First-principles data

A Ge atom (bonded to 4 Cl, and to 2 O of the surface) of intact adsorbed GeCl4 on hydroxylated ($\bar{1}$11) surface of monoclinic HfO$_2$ with 2.3 terminal and 2.3 bridging OH groups per nm² (coverage 0.76 per nm²) was studied in HSE06 ΔSCF on r²SCAN+rVV10 geometries (remark: its lab check passed, but had no case like this; a 3p hole stands in for the 3d one; at best metastable, as a reacted form is lower), where its Ge 3d5/2 binding energy (referenced to the vacuum level of the adsorbate-free surface, calibrated to one measured line) equals 37.02 eV.
Within RPBE//rev-vdW-DF2, O$_3$(ads) → O$_2$(ads) + O(ads) on the Ir(100) surface (remark: it probably has a faster way to split; no saddle, as the path falls straight to the products; a reactant or product has no intact minimum) is found to have an E$_{max}$ of the proposed path vs. gas-phase reactant of -2.01 eV.
Within r2SCAN meta-GGA, F_O-substituted α-Ga$_2$O$_3$ (R-3c) at an F fraction of 1.04% on the O site, 6.5×10²⁰ cm⁻³ (periodic array of neutral dopants, at the undoped r2SCAN lattice, no spin-orbit coupling) (remark: not checked against measurements) is found to have an E$_F$ − E$_C$ (rigid-band approximation, undoped host at the same electron concentration) of 0.883 eV and a rigid-band DOS at E$_F$ of the host at the same n-type carrier concentration of 1.3e+21 per eV per cm³.
An In atom (bonded to 5 O; 3.11 Å from the defect) at an O vacancy with one H 2.1 Å away (charge -1; as H on metal; the missing O was bonded to 3 In and 1 Zn; the metals nearest to the vacant site are In at 1.6 Å, In at 1.8 Å, Zn at 2.4 Å, In at 2.8 Å and In at 3.5 Å) in amorphous In-Ga-Zn oxide (In:Ga:Zn = 10:1:1) was studied in LAK on r²SCAN geometries (remark: such values missed their lab check, which had only other elements; a learned potential made the glass; it may ionize in a larger cell; metals trap two of the electrons, and in HSE06 such forms are almost never as stable as charge +1), where its ¹¹⁵In C_Q equals 309 MHz.
gaseous Al(NH2)3 (name: triamidoaluminium) was studied in binary-encounter-Bethe (BEB) theory on G0W0 levels//ωB97X-D3(BJ) (remark: not checked against measurements), where its electron energy at the ionization cross section maximum equals 72 eV.
Pd replacing Si ($\mathrm{Pd_{Si}}$) in hafnon (hafnium silicate) was studied in r²SCAN with HSE06 band edges, where its zero-phonon transition energy for hole capture by the q = -2 defect equals 3.84 eV, its d$_{FC}$ (hole capture, initial charge state -2) equals 0.98 eV, its mean phonon energy ħω for hole capture at q = -2 equals 66 meV, its HR factor S, lower limit (h⁺ capture, charge state -2) equals 14.7, its classical hole capture barrier from the configuration coordinate diagram (initial charge -2) equals 2.10 eV and its PL band width W(300 K) for hole capture by the -2 state equals 0.65 eV.
Within HSE06 hybrid DFT, a substitutional Ga dopant next to interstitial Cr ($\mathrm{Ga_{Si}}$–$\mathrm{Cr_{i}}$) in silicon-I (charge +1, spin 2, about Cs symmetry, nucleus: Cr with 1 Ga at 2.46 Å and 9 Si at 2.52 to 2.82 Å, part of the defect and with the most spin) (remark: transition-metal guests' couplings missed their lab check; the orbital term is left out, and may be large) is found to have a ⁵³Cr hyperfine tensor eigenvalue with the smallest absolute value of 11.4 MHz, an intermediate-magnitude principal HFCC A$_{ii}$(⁵³Cr) of 20.7 MHz, a largest-magnitude principal HFCC A$_{ii}$(⁵³Cr) of 21.0 MHz and a core-polarisation term in a$_{iso}$(⁵³Cr) of 49.5 MHz.
An O atom (bonded to 3 Ga; 3.44 Å from the defect) at an O vacancy (charge +2; the missing O was bonded to 3 Ga; nearest metals Ga at 1.6 Å, Ga at 2.5 Å, Ga at 2.7 Å, Ga at 3.2 Å and Ga at 3.3 Å) in Ga$_2$O$_3$ in the amorphous state was studied in LAK on r²SCAN geometries (remark: such values missed their lab check; a learned potential made the glass), where its C_Q(¹⁷O) equals 6.63 MHz.
an O vacancy in amorphous In-W-Zn oxide (In:W:Zn = 3:1:2) (mean over sites) was studied in HSE06 (relaxed in HSE06) (remark: a learned potential made the glass; not checked against measurements; the RPA puts such levels lower in energy; single trapped electrons weren't searched, and may be lower in hybrids; some of its traps are shallow in r2SCAN, and may ionise in a larger cell; at some sites another trap is over 1 eV lower), where its (2+/0) thermodynamic transition level below the conduction band edge equals 0.26 eV and its E$_c$ − E(+2/0), both charge states taken after any downhill hop equals 0.19 eV.
Within HSE06 hybrid DFT, Sc on Al's site next to a vacancy of Al in wurtzite AlN (space group P63mc) (charge -1, spin 1, about Cs symmetry) is found to have a total spin-up minus spin-down population of the Al atoms of 0.01 electrons, a total spin-up minus spin-down population of the N atoms of 1.98 electrons and a total spin-up minus spin-down population of the Sc atoms of 0.00 electrons.
Within r2SCAN meta-GGA, an In atom (bonded to 6 O; 3.99 Å from the defect) at interstitial H (charge -1; as a hydroxyl; nearest metals Zn at 2.5 Å, Zn at 2.5 Å, In at 2.6 Å, In at 2.9 Å and In at 3.1 Å) in amorphous In-Zn oxide (In:Zn = 1:1) (remark: such values missed their lab check, which had only other elements; a learned potential made the glass; it may ionize in a larger cell; metals trap two of the electrons, and in HSE06 such forms are almost never as stable as charge +1; includes a lasting rearrangement of the glass) is found to have a ¹¹⁵In C_Q of 208 MHz and a quadrupole asymmetry parameter η of 0.27.
the aqueous reaction in which the HO$_2$⁻ anion oxidizes the germanium–silicon bond of the SiGe model cluster GeH$_2$(SiH$_3$)-SiH$_3$ (4 further explicit waters, etchant at 1 mol/L, multistep oxidation) was studied in ωB97M-V/C-PCM//B3LYP-D4 (remark: this method missed its lab check; ωB97M-V's barriers for Ge and SiGe are far above those from measured etch rates), where its Gibbs free energy barrier at 25 °C (largest rise from the reactants or any preceding minimum) equals 36.7 kJ/mol and its log10 of the reaction rate per bond in 1/s from the Eyring equation at 25 °C with 1 M etchant equals 6.4.